Simulation summary

Within DFT-PBE, CsRu2P2 (I4/mmm) is found to have a theoretical density of 5.65 g/cc, a cohesive energy (E_coh) of 4.88 eV atom⁻¹ and an electronic density of states at the Fermi level N(EF) of 0.50 per eV per atom.
Within DFT-PBE, BaCa3Au4 (P2/c) is found to have a theoretical density of 7.77 g/cc, an E_hull (compound itself excluded from the hull) of 25 meV per atom, a cohesive energy (E_coh) of 3.24 eV atom⁻¹ and an electronic density of states at the Fermi level N(EF) of 0.58 per eV per atom.
Within r2SCAN+rVV10, Cu2Al2SeS3 (Pm) is found to have a theoretical density of 3.91 g/cc, an E_hull (compound itself excluded from the hull) of 24 meV per atom and a cohesive energy (E_coh) of 4.35 eV atom⁻¹.
Within DFT (r2SCAN), Nb4Ni7Al4 (P-43m) is found to have a theoretical density of 7.20 g/cc, an E_hull (compound itself excluded from the hull) of 67 meV per atom, a cohesive energy (E_coh) of 5.25 eV atom⁻¹ and an electronic density of states at the Fermi level N(EF) of 0.64 per eV per atom.
GdPdP (P6_3/mmc) was studied in DFT (r2SCAN), where its theoretical density equals 8.49 g/cc, its E_hull (compound itself excluded from the hull) equals -39 meV per atom, its cohesive energy (E_coh) equals 5.19 eV atom⁻¹ and its electronic density of states at the Fermi level N(EF) equals 0.28 per eV per atom.
Within DFT (r2SCAN), ThRh2 (P6_3/mmc) is found to have a theoretical density of 12.81 g/cc, an E_hull (compound itself excluded from the hull) of 16 meV per atom, a cohesive energy (E_coh) of 6.44 eV atom⁻¹ and an electronic density of states at the Fermi level N(EF) of 0.23 per eV per atom.
ReRh2Ir (P4mm) was studied in DFT (r2SCAN), where its theoretical density equals 17.25 g/cc, its E_hull (compound itself excluded from the hull) equals 83 meV per atom, its cohesive energy (E_coh) equals 6.48 eV atom⁻¹ and its electronic density of states at the Fermi level N(EF) equals 1.07 per eV per atom.
SrRu2Si2 (I4/mmm) was studied in DFT (r2SCAN), where its theoretical density equals 6.26 g/cc, its cohesive energy (E_coh) equals 5.48 eV atom⁻¹ and its electronic density of states at the Fermi level N(EF) equals 0.359 per eV per atom.
AgSbP14 (Pnma) was studied in DFT (r2SCAN), where its theoretical density equals 3.08 g/cc, its E_hull (compound itself excluded from the hull) equals -16 meV per atom and its cohesive energy (E_coh) equals 3.34 eV atom⁻¹.
Within DFT (r2SCAN), ThPd2 (Cmcm) is found to have a theoretical density of 11.86 g/cc, an E_hull (compound itself excluded from the hull) of 19 meV per atom, a cohesive energy (E_coh) of 5.61 eV atom⁻¹ and an electronic density of states at the Fermi level N(EF) of 0.30 per eV per atom.
Au2Cd2Pb (I4/mmm) was studied in DFT (r2SCAN), where its theoretical density equals 12.58 g/cc, its cohesive energy (E_coh) equals 2.44 eV atom⁻¹ and its electronic density of states at the Fermi level N(EF) equals 0.348 per eV per atom.
NaInGeO4 (Pnma) was studied in r2SCAN+rVV10, where its theoretical density equals 5.17 g/cc, its E_hull (compound itself excluded from the hull) equals -18 meV per atom and its cohesive energy (E_coh) equals 4.72 eV atom⁻¹.